Calculated properties

According to OFR2, NbRh (space group P2/m) (remark: doubtful: it includes the strain energy of another functional's geometry) has an E_f of -0.41 eV atom⁻¹. At the PET-MAD-S 1.6 (machine-learned potential) level, Al2As5In3 (space group C2/m) shows an E_f of -0.18 eV atom⁻¹. At the SevenNet-0 (machine-learned potential) level, Co6BSi2 (space group P-62m) (remark: doubtful: it relaxed to a cell whose proportions differ from the given one's by over 8%) shows an E_f of -0.43 eV atom⁻¹. At the rev-vdW-DF2 level, S2Te4Zr3 (space group R3) shows an E_f of -1.16 eV atom⁻¹.